PET-OMat-S (machine-learned potential) predicts that ScMn2Al5 in I4/mmm (-0.8% biaxial strain in the (001) plane) has an E<sub>strained</sub> − E<sub>unstrained</sub> of 1.189 meV per atom and a mean in-plane stress (negative in compression) of -1.511 GPa.
DFT-PBEsol predicts that Al<sub>6</sub>Si<sub>5</sub> in R-3c (uniaxial strain ε = +2% along [0001]) has an average electron effective mass of 0.25 m_0.
DFT-r2SCAN predicts that δ-Pd<sub>2</sub>Al<sub>3</sub> (sheared by +3.38% between the [0001] and [11-20] axes) has a mean nearest-neighbour distance of 2.529 Å, a shortest Pd–neighbor distance in the first coordination shell of 2.522 Å and a maximum first-shell bond length around palladium of 2.944 Å.
DD-r2SCANH gives C<sub>12</sub>H<sub>4</sub>N<sub>4</sub>S<sub>3</sub> in Pna2<sub>1</sub> a computed electronic band gap of 2.63 eV.
HSE06+D3(BJ) predicts that ordered Hf<sub>0.5</sub>Ti<sub>0.5</sub>Te<sub>2</sub> in C2/m (remark: doubtful: it includes the strain energy of another functional's geometry) has a relative energy E<sub>rel</sub> (reference: P2/m ordering) of -1.322 meV per atom.
DFT-HSE06 gives Rb2SnClBr5 in I4mm a computed electronic band gap of 2.69 eV.
DFT-PBEsol gives SrIn5O8 in F-43m a N(E) within ~0.4 eV of E<sub>F</sub> of 0.089 states/eV per atom.
PET-OMat-S (machine-learned potential) predicts that SrSi<sub>6</sub> in P4/mmm (remark: doubtful: it relaxed to a cell whose proportions differ from the given one's by over 8%; without LO-TO splitting) has a highest-frequency Γ mode without LO–TO splitting of 360 cm-1.
r2SCAN+D3(BJ) gives YOBr in P4/nmm (at the lattice parameters of SbOBr) an average electron effective mass of 0.65 m_0.
RPA@r2SCAN predicts that LaPt<sub>3</sub>B in P4mm has a ΔE<sub>f</sub> of -0.89 eV/atom.
SevenNet-l3i5 (machine-learned potential) predicts that ZrMnGe in I4/mmm (+2.25% uniaxial strain along [001]) has an E<sub>strained</sub> − E<sub>unstrained</sub> of 2.838 meV per atom and a stress along the uniaxial loading direction (positive for tension) of 2.416 GPa.
optPBE-vdW predicts that D024 TiPt3 in P63/mmc (+1.12% shear strain between [0001] and [11-20]) has a N(E) within ~0.4 eV of E<sub>F</sub> of 0.605 states/eV per atom.
AM05 predicts that LaIn<sub>2</sub>BiSe<sub>4</sub> in P2/m (-1.2% (010) biaxial strain) has a computed electronic band gap of 0.00 eV.
DFT-HSE06 gives Cd<sub>5</sub>Mg<sub>2</sub>STe<sub>6</sub> in Cm a computed smallest direct gap of 1.827 eV.
DFT-PBEsol gives CrMn<sub>2</sub>Fe in Fm-3m (remark: doubtful: the cell is unstable against strain in DFT) a VRH shear modulus G of 108.8 GPa, an aggregate Young's modulus Y (VRH) of 282.0 GPa, a c<sub>11</sub> of 315.9 GPa, a c<sub>12</sub> of 187.8 GPa, a c<sub>44</sub> of 155.0 GPa and a ν<sub>VRH</sub> of 0.296.
MACE-MPA-0 (machine-learned potential) predicts that V<sub>8</sub>Cr in I4/mmm has a VRH shear modulus G of 41.16 GPa, an aggregate Young's modulus Y (VRH) of 115.7 GPa, a c<sub>11</sub> of 314.4 GPa, a c<sub>12</sub> of 148.7 GPa, a c<sub>13</sub> of 149.4 GPa and a c<sub>33</sub> of 316.0 GPa.
PET-OMat-S (machine-learned potential) gives VMo<sub>2</sub> in P2<sub>1</sub>/m a θ<sub>D</sub>^el of 414.3 K.
DFT-PBEsol predicts that CaOsCoC2 in I-4m2 has a N(E) within ~0.2 eV of E<sub>F</sub> of 0.436 states/eV per atom, a VRH shear modulus G of 51.48 GPa, an aggregate Young's modulus Y (VRH) of 136.6 GPa, a c<sub>11</sub> of 290.0 GPa, a c<sub>12</sub> of 150.4 GPa and a c<sub>13</sub> of 54.00 GPa.
r2SCAN+rVV10 gives SbAlI6 in C2/m an average electron effective mass of 1.20 m_0.
DFT-PBEsol gives YFe<sub>2</sub>C<sub>6</sub> in P-31m (remark: doubtful: the cell's symmetry or starting geometry may have kept it from a lower structure) a N(E) within ~0.2 eV of E<sub>F</sub> of 0.532 states/eV per atom.
DFT-PBEsol gives Rb<sub>3</sub>VSeTe<sub>3</sub> in R3m (at the lattice parameters of Rb<sub>3</sub>NbSeTe<sub>3</sub>) an average electron effective mass of 1.10 m_0.
HSE03 gives FeGeAl in I4mm a largest on-site spin moment of 1.511 Bohr magnetons.
DFT-r2SCAN predicts that Pt2Pd3Ni3 in Pmmm has a N(E) within ~0.2 eV of E<sub>F</sub> of 0.962 states/eV per atom, a DOS spin polarization near E<sub>F</sub> of -58.91 % and a largest on-site spin moment of 1.036 Bohr magnetons.
DFT-HSE06 predicts that Cs<sub>2</sub>NiTeO<sub>6</sub> in P-3m1 (at 16 gigapascals) has a lattice parameter a of 5.794 Å, a c of 4.891 Å, a volumetric mass density of 6.401 g/cm^3, a mean nearest-neighbour distance of 2.077 Å, a shortest Ni–neighbor distance in the first coordination shell of 1.864 Å and a maximum first-shell bond length around nickel of 1.864 Å.
r2SCAN+D3(BJ) gives O in C2/m (at 6 gigapascals) (remark: doubtful) a mean nearest-neighbour distance of 1.219 Å, a shortest O–neighbor distance in the first coordination shell of 1.218 Å and a maximum first-shell bond length around oxygen of 1.220 Å.
GLLB-SC gives C<sub>12</sub>O<sub>12</sub>Ru<sub>4</sub>S<sub>4</sub> in I-43m (at 1.5 gigapascals) (remark: doubtful) a hole effective mass (harmonic mean over directions) of 6.996 m_0.
MACE-MPA-0 (machine-learned potential) predicts that Ca<sub>4</sub>Ni<sub>4</sub>Al in C2/m (remark: without LO-TO splitting) has a highest-frequency Γ mode without LO–TO splitting of 295 cm-1.
HSE12s predicts that VTa<sub>2</sub>NiSi<sub>4</sub> in Pmm2 (at 3 gigapascals) has a computed electronic band gap of 0.00 eV.
DFT-r2SCAN predicts that Mo<sub>2</sub>FePt<sub>9</sub> in P4/mmm has a N(E) within ~0.4 eV of E<sub>F</sub> of 0.930 states/eV per atom, a DOS spin polarization near E<sub>F</sub> of 6.62 %, a VRH shear modulus G of 90.60 GPa, an aggregate Young's modulus Y (VRH) of 243.5 GPa, a c<sub>11</sub> of 345.9 GPa and a c<sub>12</sub> of 233.9 GPa.
MACE-MPA-0 (machine-learned potential) predicts that Pb<sub>5</sub>Bi<sub>2</sub>OSe in P4/mmm (remark: without LO-TO splitting) has a highest-frequency Γ mode without LO–TO splitting of 178 cm-1.
DFT-r2SCAN gives Y<sub>2</sub>CoTiO<sub>6</sub> in R-3 a N(E) within ~0.2 eV of E<sub>F</sub> of 0.497 states/eV per atom, a DOS spin polarization near E<sub>F</sub> of -100 % and a largest on-site spin moment of 2.552 Bohr magnetons.
DFT-PBEsol gives HfRhGe in Pnma a volume of 16.1 Å3/atom.